Simulation summary

Crystal  Theory  Ta-H distance (new bond in the first product) [Å]  Ta-H Mayer bond order (new bond in the first product)  Hirshfeld charge on the Ta in the first product [e]  Al-I distance (new bond in the second product) [Å]  Al-I Mayer bond order (new bond in the second product)  Hirshfeld charge on the Al in the second product [e]
vapor-phase ligand metathesis of TaHI4 with AlH3 giving TaH2I3 and AlH2I  ωB97X-D3(BJ)  1.74  0.97  0.38  2.45  1.20  0.46